DFT results

According to r2SCAN ΔSCF, Al on In's site next to Mo on In's site in bixbyite In2O3 (Ia-3) (charge +3, on the In site with 6 O at 2.18 Å and the In site with 6 O at 2.13 to 2.23 Å, atom: Mo with 6 O at 1.82 to 2.18 Å, part of the defect) (remark: such values missed their lab check, which had only other elements) has an initial-state term of ΔEB(Mo 3d) (reference: Mo on the In site, defect charge +3) of -0.11 eV.